ordered CdTe0.5Se0.5 (P-4m2), temperature: 300, bands: hse06, carriers: electrons, doping: 19 / AMSET (r2SCAN's bands fitted to HSE06's, with spin-orbit coupling) / Seebeck coefficient calculated with AMSET at 300 K and an electron concentration of 10¹⁹ cm⁻³ -80 μV/K / maximum n-type power factor at 300 K (AMSET) 6.0 μW/(cm K²) / AMSET-calculated best-axis power factor (PF) at 300 K, maximized over electron concentration 6.2 μW/(cm K²) / n-type power factor anisotropy at 300 K (AMSET, best-axis peak over worst-axis value at the same doping) 1.0 / peak n-type ZT at 300 K with an assumed lattice thermal conductivity 0.15
OsSbTe (P2_1/c), temperature: 300, bands: hse06, carriers: electrons, doping: 19 / AMSET without the carriers' screening of phonons (r2SCAN's bands fitted to HSE06's, without spin-orbit coupling) / Seebeck coefficient calculated with AMSET at 300 K and an electron concentration of 10¹⁹ cm⁻³ -356 μV/K / maximum n-type power factor at 300 K (AMSET) 8.4 μW/(cm K²) / AMSET-calculated best-axis power factor (PF) at 300 K, maximized over electron concentration 13.2 μW/(cm K²) / n-type power factor anisotropy at 300 K (AMSET, best-axis peak over worst-axis value at the same doping) 3.0 / peak n-type ZT at 300 K with an assumed lattice thermal conductivity 0.19
BiSb3Te6 (Pm) / AMSET without the carriers' screening of phonons (r2SCAN's bands fitted to HSE06's, with spin-orbit coupling) / Seebeck coefficient calculated with AMSET at 300 K and an electron concentration of 10¹⁹ cm⁻³ -165 μV/K / inverse electron lifetime due to polar phonons in the impurity-free crystal at 300 K 23.1 per ps / ratio of POP to total scattering rate for electrons in the pristine crystal at T = 300 K 92 %
K3Cd2SbO6 (C2/m), temperature: 300, bands: hse06, carriers: electrons, doping: 19 / AMSET (r2SCAN's bands fitted to HSE06's, with spin-orbit coupling) / Seebeck coefficient calculated with AMSET at 300 K and an electron concentration of 10¹⁹ cm⁻³ -149 μV/K / maximum n-type power factor at 300 K (AMSET) 3.3 μW/(cm K²) / AMSET-calculated best-axis power factor (PF) at 300 K, maximized over electron concentration 3.6 μW/(cm K²) / n-type power factor anisotropy at 300 K (AMSET, best-axis peak over worst-axis value at the same doping) 1.4 / peak n-type ZT at 300 K with an assumed lattice thermal conductivity 0.09
Mg2ZnO3 (P-3m1), temperature: 300, bands: hse06, carriers: electrons, doping: 19 / AMSET (r2SCAN's bands fitted to HSE06's, without spin-orbit coupling) / Seebeck coefficient calculated with AMSET at 300 K and an electron concentration of 10¹⁹ cm⁻³ -128 μV/K / maximum n-type power factor at 300 K (AMSET) 3.4 μW/(cm K²) / AMSET-calculated best-axis power factor (PF) at 300 K, maximized over electron concentration 3.4 μW/(cm K²) / n-type power factor anisotropy at 300 K (AMSET, best-axis peak over worst-axis value at the same doping) 1.0 / peak n-type ZT at 300 K with an assumed lattice thermal conductivity 0.10
chalcopyrite CuGaTe2, temperature: 300, bands: hse06, carriers: electrons, doping: 19 / AMSET without the carriers' screening of phonons (r2SCAN's bands fitted to HSE06's, with spin-orbit coupling) / Seebeck coefficient calculated with AMSET at 300 K and an electron concentration of 10¹⁹ cm⁻³ -156 μV/K